Compound, Symmetry, Case, Functional, Remark, Result
monoclinic zirconia, P2_1/c, "complex formed by a vacant O site and Ti on the Zr site, charge 0, spin 1, on the O site with 3 Zr at a mean 2.09 Å, about C1 symmetry, nucleus: Zr with 6 O at 2.03 to 2.26 Å, 3.39 Å from the atom with the most spin", HSE06, not checked against measurements, quadrupolar coupling constant of ⁹¹Zr -47.1 MHz; electric field gradient asymmetry parameter 0.62
HfZrO4 (HZO), Pc, "complex formed by interstitial H and Sr on the Hf site, polar orthorhombic phase, Hf and Zr in alternate (001) planes, charge 0, spin 1/2, about C1 symmetry, nucleus: Zr with 7 O at 2.02 to 2.31 Å, 2.1 Å from the atom with the most spin", HSE06, this charge is never the stable one, quadrupolar coupling constant of ⁹¹Zr -20.2 MHz; electric field gradient asymmetry parameter 0.17; spin-up minus spin-down electron count in the atom's Voronoi cell -0.013 electrons; atomic s spin population ρs (PAW sphere) -0.003 electrons; d-orbital spin population in the atom's PAW sphere -0.010 electrons